formula	symmetry	functional	result
tetragonal CaNi4Ga2	No. 136	DFT (r2SCAN)	Ca-site V_zz 0.92 ×10²¹ V/m²; η_Q(Ca) 0.49; abs(C_Q) for Ca 0.910 MHz; position of the highest-frequency peak in the calcium NQR spectrum 0.190 MHz; Ni-site V_zz -1.41 ×10²¹ V/m²; η_Q(Ni) 0.86
Ir2NiGa	Fm-3m	DFT (r2SCAN)	mean net atomic charge of Ir from Bader analysis -0.63 e; mean net atomic charge of Ni from Bader analysis 0.42 e; mean net atomic charge of Ga from Bader analysis 0.85 e
monoclinic Nb4W2Ga3C3	No. 15	DFT (r2SCAN)	intraband plasma frequency 3.72 eV; root mean square (RMS) electron velocity on the Fermi surface 4.38 ×10⁵ m/s; ρλ 16.6 ×10⁻¹⁶ Ω m²; ħω_p,min 2.08 eV; ħω_p (max) 4.36 eV; ρλ along the most favorable axis 12.4 ×10⁻¹⁶ Ω m²
rhombohedral MgAu4Zn2Ga	No. 166	DFT (r2SCAN)	real part of the relative permittivity at 633 nm -21; ε_2 at 633 nm 23